According to transition-state theory on ωB97M-V//r2SCAN+rVV10, H2 adsorbed on a-SiO2 (4.1 OH nm⁻²) bearing O-Ru(cymene)(chd·H)* from O-H* + Ru(cymene)(chd) → O-Ru(cymene)(chd·H)* (cell footprint 1.45 nm²) (remark: not checked against measurements; one patch of a glass that a learned potential made; the precursor's own reaction is doubtful; the slab has a lower form) has an activation energy of non-dissociative desorption at 250 °C (Arrhenius) of 0.09 eV, a log10 k_des (k_des in s⁻¹) for desorption of the intact molecule at 150 °C of 10.9, a log10 k_des (k_des in s⁻¹) for desorption of the intact molecule at 250 °C of 11.2, a log10 k_des (k_des in s⁻¹) for desorption of the intact molecule at 350 °C of 11.3 and a log10 k_des (k_des in s⁻¹) for desorption of the intact molecule at 450 °C of 11.4.

According to r2SCAN+rVV10, the reaction O-H* + Hf(OiPr)4 → O-Hf(OiPr)3* + iPrOH (Hf(OiPr)4 = tetraisopropoxohafnium) at a full inhibitor layer of aniline (bound by aniline + OH* → C6H6N* + H2O; 4.2 per nm²) on amorphous HfO2 with 6.7 OH per nm² (1.19 nm² cell) (remark: not checked against measurements; a surface atom is drawn up, over an unknown barrier; one patch of a glass that a learned potential made) has a ΔE, separated reactants → adsorbed products of 0.04 eV and a net reaction energy with reactants and products at infinite separation of 0.63 eV.

At the transition-state theory on r2SCAN+rVV10 level, the reaction Ru(tmm)(CO)3 → Ru(tmm)(CO)2* + CO* (Ru(tmm)(CO)3 = tricarbonyl(trimethylenemethane)ruthenium) at a full inhibitor layer of p-toluidine (bound by toluidine → C7H8N* + ½ H2; 5.6 per nm²), less one molecule per cell, on bare TiN(100) (1.78 nm² cell, gas at 10 Pa) (remark: not checked against measurements; from a constrained structure, not a true saddle; its electronic state is in doubt; the final products' energy is unknown; with estimated vibrations) shows a log10(net TOF / s⁻¹) at 150 °C, without competing reactions of -52.2, a log10(net TOF / s⁻¹) at 250 °C, without competing reactions of -42.7 and a log10(net TOF / s⁻¹) at 350 °C, without competing reactions of -36.2.

According to transition-state theory on optB88-vdW//r2SCAN+rVV10, the reaction MoO2(acac)2 → MoO(acac)2* + O* (MoO2(acac)2 = bis(acetylacetonato)dioxomolybdenum) at a full inhibitor layer of acetic acid (bound by AcOH → C2H3O2* + ½ H2; 7.4 per nm²), less one molecule per cell, on bare W(110) (1.48 nm² cell, gas at 10 Pa) (remark: not checked against measurements; from a constrained structure, not a true saddle; its electronic state is in doubt; the inhibitors move aside, over an unknown barrier; the product can fall back, so it assumes a further step that takes 1 s; with estimated vibrations) has a log10(net TOF / s⁻¹) at 150 °C, without competing reactions of -13.5, a log10(net TOF / s⁻¹) at 250 °C, without competing reactions of -12.0 and a log10(net TOF / s⁻¹) at 350 °C, without competing reactions of -11.0.

At the r2SCAN+rVV10 level, the reaction Ru(EtCp)2 → C14H17Ru* + H* (by C-H scission; Ru(EtCp)2 = bis(ethylcyclopentadienyl)ruthenium) at a full inhibitor layer of p-toluidine (bound by toluidine → C7H8N* + ½ H2; 1.9 per nm²), less one molecule per cell, on clean Ru(0001) surface (cell footprint 1.57 nm²) shows a partial charge of the reacting Ru atom at the transition state from Bader analysis of 0.11 e, a partial charge of the reacting C atom at the transition state from Bader analysis of -0.29 e and a partial charge of the reacting H atom at the transition state from Bader analysis of -0.04 e.

According to transition-state theory on r2SCAN+rVV10, the reaction C4H11O3Si* + H2 → Si(nBu)(OH)3 + H* at a full inhibitor layer of butyltrihydroxysilane (bound by Si(nBu)(OH)3 → SiC4H11O3* + ½ H2; 5.4 per nm²) on clean Cu(111) surface (in-plane cell area 1.48 nm², pressure of the gas 10 Pa) (remark: this method missed its lab check on layers' densities and losses; may be too slow, as its settled product isn't used; other bonds change too; the reference surface relaxed to a lower form; the saddle may be that of another motion; the top comes before the co-reactant splits) has a log10(net TOF / s⁻¹) at 150 °C, without competing reactions of -12.4, a log10(net TOF / s⁻¹) at 250 °C, without competing reactions of -9.2, a log10(net TOF / s⁻¹) at 350 °C, without competing reactions of -7.3 and a log10(net TOF / s⁻¹) at 450 °C, without competing reactions of -5.9.